{"formula": "SeO2", "sg": "P42/mbc", "xc": "r²SCAN+rVV10", "gap slope with pressure [meV/GPa]": 20.7, "calculated gap slope with log volume [eV]": -0.59, "calculated least direct gap slope with log volume [eV]": 1.50, "hydrostatic bulk modulus [GPa]": 28.4}
{"formula": "GaNiTa4", "sg": "P4/mcc, No. 124", "xc": "r²SCAN", "field gradient Vzz (Ta) [×10²¹ V/m²]": 8.84, "field gradient's asymmetry (Ta)": 0.09, "quadrupole coupling size (Ta) [MHz]": 678, "highest NQR line (Ta) [MHz]": 145, "field gradient Vzz (Ni) [×10²¹ V/m²]": 7.66, "field gradient's asymmetry (Ni)": 0.00}
{"formula": "Fr2SrNb2O7", "sg": "C2/m", "xc": "r²SCAN", "r2SCAN gap without the coupling [eV]": 2.22}
{"formula": "RbAg2PSe4", "sg": "I222", "xc": "r²SCAN+rVV10 shifted to the HSE06 gap", "refractive index at 589 nm (along a)": 2.78, "refractive index at 589 nm (along b)": 2.80, "refractive index at 589 nm (along c)": 2.59}
{"formula": "Fe4MoNb", "sg": "F-43m, No. 216", "xc": "r²SCAN", "states at the Fermi level per eV per atom of its element (Nb 4d)": 0.74, "states at the Fermi level per eV per atom of its element (Mo 4d)": 0.85, "states at the Fermi level per eV per atom of its element (Fe 3d)": 0.52}
{"formula": "K4O4Pd", "sg": "I4/m, No. 87", "xc": "r²SCAN", "quadrupole coupling size (O) [MHz]": 4.36, "highest NQR line (O) [MHz]": 1.19}
{"formula": "CaAg4", "sg": "I4/m", "xc": "r²SCAN", "remark": "metallic, and in good metals electrons carry most of the heat", "bulk over shear modulus": 3.63, "longitudinal sound speed [km/s]": 3.31, "transverse sound speed [km/s]": 1.49, "mean sound speed [km/s]": 1.68, "Debye temperature [K]": 185, "minimum lattice thermal conductivity [W/(m K)]": 0.48}
{"formula": "CuNi2O4", "sg": "Fd-3m", "xc": "r²SCAN", "Curie temperature [K]": 457, "mean field temperature [K]": 589, "Curie Weiss temperature [K]": -658, "magnon bandwidth [meV]": 668}
{"formula": "Ba4Fe2MoO12W", "sg": "C2, No. 5", "xc": "r²SCAN+U", "formation energy [eV/atom]": -2.62}
{"formula": "La2TiIr3Ge4", "sg": "P-4m2", "xc": "r²SCAN", "plasma frequency [eV]": 3.65, "rms Fermi velocity [×10⁵ m/s]": 3.70, "resistivity times mean free path [×10⁻¹⁶ Ω m²]": 15.6, "lowest plasma frequency [eV]": 2.09, "highest plasma frequency [eV]": 4.21, "resistivity times mean free path along best axis [×10⁻¹⁶ Ω m²]": 12.5}
{"formula": "BaNiSi2", "sg": "R-3m", "xc": "r²SCAN", "unscreened plasma energy of free electrons [eV]": 4.12, "least unscreened plasma energy over polarisations [eV]": 2.87, "lowest plasmon [eV]": 12.24, "sunlight absorbed by an opaque piece [%]": 55, "daylight through a 10 nm film [%]": 44, "width of hyperbolic range [eV]": 0.00}
{"formula": "Co2Ga3IrZr3", "sg": "P-62m, No. 189", "xc": "r²SCAN", "permittivity at 633 nm (ε1)": 14, "permittivity at 633 nm (ε2)": 27}
{"formula": "Ba2CuF14Ti2", "sg": "C2/c, No. 15", "xc": "HSE", "calculated least direct gap [eV]": 5.08}
{"formula": "La2MgPd3Sb4", "sg": "P-4m2, No. 115", "xc": "r²SCAN", "plasma frequency [eV]": 3.10, "rms Fermi velocity [×10⁵ m/s]": 5.46, "resistivity times mean free path [×10⁻¹⁶ Ω m²]": 33.0, "lowest plasma frequency [eV]": 1.01, "highest plasma frequency [eV]": 3.73, "resistivity times mean free path along best axis [×10⁻¹⁶ Ω m²]": 23.1}
{"formula": "Ba2O5Te", "sg": "C2/c, No. 15", "xc": "r²SCAN", "hole mass (at 2° from [10−1]) [m_e]": 3.8, "hole mass (at 22° from the normal to the ab plane) [m_e]": 5.2, "hole mass (along b) [m_e]": 8.6}
{"formula": "CoCrN2", "sg": "I-42d, No. 122", "xc": "HSE", "calculated gap of one spin [eV]": 1.78}
{"formula": "K2O4Re", "sg": "C2/m, No. 12", "xc": "r²SCAN", "energy above hull [meV/atom]": 33, "cohesive energy [eV/atom]": 4.88, "density [g/cm³]": 4.28, "formation energy with spin-orbit coupling [eV/atom]": -1.926}
{"formula": "BiCsKO3", "sg": "C2/c, No. 15", "xc": "r²SCAN", "states at the Fermi level per eV per atom of its element (Bi 6s)": 0.26, "states at the Fermi level per eV per atom of its element (Bi 6p)": 0.007, "states at the Fermi level per eV per atom of its element (O 2p)": 0.25}
{"formula": "CeI6Pu2", "sg": "C2/m, No. 12", "xc": "r²SCAN+rVV10", "formation energy [eV/atom]": -1.42}
{"formula": "CeNi2Zn", "sg": "P6_3/mmc, No. 194", "xc": "r²SCAN", "states at the Fermi level per eV per atom of its element (Ce 5d)": 0.83, "states at the Fermi level per eV per atom of its element (Ce 4f)": 1.87, "states at the Fermi level per eV per atom of its element (Ni 3d)": 0.49, "states at the Fermi level per eV per atom of its element (Zn 3d)": 0.024}
{"formula": "Zr2TiZn6", "sg": "P6/mmm", "xc": "r²SCAN", "states at the Fermi level [per eV per atom]": 0.68}
{"formula": "LaPt3Si2", "sg": "C2/m, No. 12", "xc": "r²SCAN", "electrons per atom (filled shells, La 5d)": 2.1, "band centre from the Fermi level (filled shells, La 5d) [eV]": -3.13, "electrons per atom (filled shells, La 4f)": 0.2, "band centre from the Fermi level (filled shells, La 4f) [eV]": -2.44, "electrons per atom (filled shells, Pt 5d)": 9.0, "band centre from the Fermi level (filled shells, Pt 5d) [eV]": -4.11}
{"formula": "Ac2CoSi3", "sg": "Fmmm, No. 69", "xc": "r²SCAN", "calculated band gap [eV]": 0.00}
{"formula": "Ba4Br2SnTe", "sg": "P2/m, No. 10", "xc": "HSE", "calculated band gap with spin-orbit coupling [eV]": 0.00}
{"formula": "CoFeGdSi2", "sg": "I-4m2, No. 119", "xc": "r²SCAN", "unscreened plasma energy of free electrons [eV]": 3.87, "least unscreened plasma energy over polarisations [eV]": 3.58, "lowest plasmon [eV]": 17.03, "sunlight absorbed by an opaque piece [%]": 51, "daylight through a 10 nm film [%]": 36, "width of hyperbolic range [eV]": 0.00}
{"formula": "K2Cm2Ti3O10", "sg": "I4/mmm, No. 139", "xc": "r²SCAN", "electron density of states mass [m_e]": 1.2, "effective density of conduction states at 300 K [per cm³]": 3.2e+19, "distance to the next conduction band of its spin [eV]": 0.11, "hole mass [m_e]": 5.0, "hole density of states mass [m_e]": 6.5, "effective density of valence states at 300 K [per cm³]": 4.1e+20}
{"formula": "AgCaSn2", "sg": "P4/mmm, No. 123", "xc": "r²SCAN", "resistivity times mean free path along worst axis [×10⁻¹⁶ Ω m²]": 13.6}
{"formula": "AlS2Se3Y6", "sg": "C2/m, No. 12", "xc": "r²SCAN", "interband ε2 (3 eV)": 5.2, "interband ε2 (5 eV)": 5.9}
{"formula": "Cd3NpO6", "sg": "R-3, No. 148", "xc": "r²SCAN", "nearest neighbours (Np–O) [Å]": 2.07, "nearest neighbours (Cd–O) [Å]": 2.22}
{"formula": "Co2Ni5Pd", "sg": "Pbam, No. 55", "xc": "r²SCAN", "resistivity times mean free path along worst axis [×10⁻¹⁶ Ω m²]": 7.26, "spin polarisation of current [%]": 57}
{"formula": "Co9La2Y", "sg": "R-3m, No. 166", "xc": "r²SCAN", "magnetic moment [μB/atom]": 1.00}
{"formula": "CaSn5Sr2", "sg": "Cmcm, No. 63", "xc": "r²SCAN", "mean interband ε2 from 800 to 2500 nm": 27}